Computed values

formula; case; method; remark; removal energy (at the easiest site found, with any ligands taken from the surface) [eV]
Ge(111) with 1 ML on-top H (one per top Ge) and 1.6 O/nm² adsorbed; removal of one surface atom as GeO(g), surface unit cell of 1.25 nm²; rev-vdW-DF2//r²SCAN+rVV10; "not checked against measurements; an upper bound"; 3.33